We ran DFT-r2SCAN on LaC (C2/m) and found that its electric field gradient V_zz at La is 7.43 ×10²¹ V/m², its η_Q(La) is 0.38, its magnitude of e²qQ/h at the La site is 37.0 MHz, its highest nuclear quadrupole resonance frequency of lanthanum is 7.81 MHz, its electric field gradient V_zz at C is -2.95 ×10²¹ V/m² and its η_Q(C) is 0.02.
When CoTi6N4 (Cmcm) is calculated with DFT-r2SCAN, the electric field gradient V_zz at Co is 6.51 ×10²¹ V/m², the η_Q(Co) is 0.68, the magnitude of e²qQ/h at the Co site is 66.1 MHz and the highest nuclear quadrupole resonance frequency of cobalt is 13.5 MHz.
When Sr2Pt4BiSb3 (P-4m2) is calculated with DFT-r2SCAN, the electric field gradient V_zz at Sr is 1.01 ×10²¹ V/m², the η_Q(Sr) is 0.24, the magnitude of e²qQ/h at the Sr site is 7.48 MHz, the highest nuclear quadrupole resonance frequency of strontium is 1.24 MHz, the electric field gradient V_zz at Bi is -41.1 ×10²¹ V/m² and the η_Q(Bi) is 0.00.
We ran DFT-r2SCAN on ZrPt2Cu2 (C2/m) and found that its electric field gradient V_zz at Zr is 8.52 ×10²¹ V/m², its η_Q(Zr) is 0.06, its magnitude of e²qQ/h at the Zr site is 36.2 MHz, its highest nuclear quadrupole resonance frequency of zirconium is 10.9 MHz, its electric field gradient V_zz at Cu is 0.83 ×10²¹ V/m² and its η_Q(Cu) is 0.79.